GGA-PBEsol run on amorphous SiO2 surface with 4.1 OH groups per nm², band of the antisymmetric C-H stretch of CH3 bonded to C (2 modes per cell) at the reacting site after the step O-H* + Si(nPr)Cl3 → O-Si(nPr)Cl2* + HCl, 1.5 nm² cell (remark: one small patch, and a learned potential made the glass; the product may have lower forms) finished: average length of the stretching bonds = 1.103 angstrom
rev-vdW-DF2 run on β-Si3N4(0001) covered with NH2 (6.0 nm⁻²) and NH (6.0 nm⁻²), band of the symmetric N-C stretch of CH3 bonded to N (mixed with the rock of CH3 bonded to N; one mode per cell) at the reacting site after the step N-H* + SiMe2(NMe2)2 → N-SiMe2(NMe2)* + HNMe2, 1.5 nm² cell (remark: the product may have lower forms) finished: average length of the stretching bonds = 1.457 angstrom
rev-vdW-DF2 run on 2×1-reconstructed (100) face of silicon with each row consisting of identically oriented NH2–Si–Si–H dimers, band of the antisymmetric Mo-O stretch of O bonded to Mo (one mode per cell) at the reacting site after the step N-H* + MoO2Cl2 → N-MoO2Cl* + HCl, 1.2 nm² cell (remark: the product may have lower forms) finished: average length of the stretching bonds = 1.714 angstrom
rev-vdW-DF2 run on clean Si0.75Ge0.25(001)-2×1, band of the Si-H stretch of SiH bonded to Ge and two Si (one mode per cell) at the reacting site after the step SiH4(g) → SiH3* + H* (at the two atoms of one dimer (bare Si and bare Si)), 2.4 nm² cell (remark: the product may have lower forms) finished: average length of the stretching bonds = 1.507 angstrom